- monoclinic Ba3Ge2S2 [P2/c, no. 13]: r2SCAN net magnetization 0.00 μB per atom
- tetragonal MgFe2Ir4Be [I41/amd, no. 141]: r2SCAN net magnetization 1.04 μB per atom
- orthorhombic Ti5Tc4Co2 [Cmcm, no. 63]: r2SCAN net magnetization 0.00 μB per atom
- orthorhombic Ca8Cr7NbO32 [I222, no. 23]: r²SCAN+U (remark: the magnetic order is undecided) net magnetization 0.02 μB per atom
- delafossite palladium cobaltate: r²SCAN+U net magnetization 0.00 μB per atom
- Cs2GeTeS2 [C2/m]: r²SCAN+rVV10 net magnetization 0.00 μB per atom
- orthorhombic TiS (titanium(II) sulfide) [Pmmn, no. 59]: r²SCAN+rVV10 net magnetization 0.00 μB per atom
- SrNdGaO4 [Aem2]: HSEsol (remark: 4f moments left out) net magnetization 0.00 μB per atom